DFT results

Au (space group Fm-3m), (111) surface, 14.4 Å film | WC | density of states within about 0.2 eV of the Fermi level: 0.304 states/eV per atom
(11-20)-oriented α-Ti surface (space group No. 194), 7.3 Å film | PBEsol (remark: doubtful) | density of states within about 0.2 eV of the Fermi level: 1.139 states/eV per atom
(110)-oriented FeRu surface (space group No. 123), 3.6 Å film | RPBE (remark: doubtful) | density of states within about 0.2 eV of the Fermi level: 2.204 states/eV per atom
(11-20)-oriented GeLiSi surface (space group No. 160), 11.6 Å film | PBEsol+D3(BJ)+SOC | density of states within about 0.2 eV of the Fermi level: 0.326 states/eV per atom
(11-20)-oriented NiSeTe surface (space group No. 156), 7.4 Å film | r2SCAN | density of states within about 0.2 eV of the Fermi level: 0.618 states/eV per atom
Co2Al3 (space group C2/m), (100) surface, 14.8 Å film | r2SCAN (remark: doubtful: the cells may differ in a second way, such as a distortion that only some of them made, so their differences needn't come from the stated change) | density of states within about 0.2 eV of the Fermi level: 0.505 states/eV per atom
Hf2Se3Te3Zr (space group No. 8) | PBE+D3(BJ) | density of states within about 0.2 eV of the Fermi level: 0.216 states/eV per atom
(110)-oriented AlMgSc2 surface (space group No. 225), 4.9 Å film | PBE | density of states within about 0.2 eV of the Fermi level: 1.484 states/eV per atom
(101)-oriented CoNb4Si surface (space group No. 124), 3.9 Å film | PBEsol | density of states within about 0.2 eV of the Fermi level: 1.075 states/eV per atom
(001)-oriented CuS2 surface (space group No. 205), 8.6 Å film | r2SCAN+rVV10 | density of states within about 0.2 eV of the Fermi level: 0.557 states/eV per atom
GeC (space group Imm2), sheet, 2 layers | vdW-DF-cx (remark: doubtful) | density of states within about 0.2 eV of the Fermi level: 0.309 states/eV per atom
GaTaTe4 (space group No. 10) | r2SCAN | density of states within about 0.2 eV of the Fermi level: 0.447 states/eV per atom